With hybrid DFT (HSE06), we obtain for neutral interstitial Te in hexagonal Sb2Sc3Te (space group P63/mmc) (48-atom cell, from the pure elements) (remark: doubtful: it includes the strain energy of another functional's geometry) a formation enthalpy of 3.75 eV.
Calculations on a neutral missing In atom (site 1 of 2) in monoclinic Al4GaIn2P7 (space group Cm) (28-atom cell, from the pure elements) with optB88-vdW (remark: doubtful: it includes the strain energy of another functional's geometry) yield a formation enthalpy of 3.74 eV.